Computed values

At the PBEsol on HSE06 geometries level, a lutetium-on-hafnium substitution (Lu(Hf)) in monoclinic hafnium oxide (charge +1, spin 1, about C1 symmetry, nucleus: Hf with 7 O at 2.05 to 2.19 Å, 3.84 Å from the atom with the most spin) (remark: a lower, rearranged state exists; the isotropic part lacks core polarization) shows an isotropic hyperfine coupling constant of ¹⁷⁷Hf of -7.81 MHz and a dipolar ¹⁷⁷Hf hyperfine coupling constant T (A∥ = a_iso + 2T) of 0.24 MHz.